DFT results

a (100) superlattice of anatase TiO2 and HfO2, 2 and 1 cation planes in turn, stress-free, space group Imma; r²SCAN+rVV10 (remark: not checked against measurements; functionals give different space groups); mean bond length of Ti 1.969 Å; shortest bond of Ti 1.906 Å; effective coordination number of Ti 5.9; largest displacement of Ti from its ideal site 0.06 Å; mean bond length of Hf 2.036 Å; shortest bond of Hf 1.998 Å
rutile TiO2 supercell (16 formula units) with 1 P substituting for Ti and 1 N for O, lowest arrangement found, stress-free, space group Cm; r²SCAN+rVV10 (remark: not checked against measurements; the rutile cell is partly reconstructed; the rutile cell can't hold a distortion that may lower it); mean bond length of Ti 1.941 Å; shortest bond of Ti 1.786 Å; effective coordination number of Ti 5.5; largest displacement of Ti from its ideal site 0.27 Å; mean bond length of P 1.571 Å; shortest bond of P 1.556 Å
Zn-doped rutile TiO2 with 1 Zn replacing Ti and 2 interstitial H per 16 formula units, lowest arrangement found, stress-free, space group P-1; r²SCAN+rVV10 (remark: not checked against measurements; the rutile cell can't hold a distortion that may lower it); mean bond length of Ti 1.949 Å; shortest bond of Ti 1.823 Å; effective coordination number of Ti 5.8; largest displacement of Ti from its ideal site 0.19 Å; mean bond length of Zn 2.058 Å; shortest bond of Zn 2.039 Å
TiO2:In,Mo (α-PbO2 type, 2 In_Ti + 1 Mo_Ti per 16 f.u.), lowest arrangement found, stress-free, space group P1; r²SCAN+rVV10 (remark: not checked against measurements; the α-PbO2-type cell's phonons weren't tested); mean bond length of Ti 1.937 Å; effective coordination number of Ti 5.4; mean bond length of Mo 1.878 Å; effective coordination number of Mo 5.3; mean bond length of In 2.130 Å; effective coordination number of In 5.9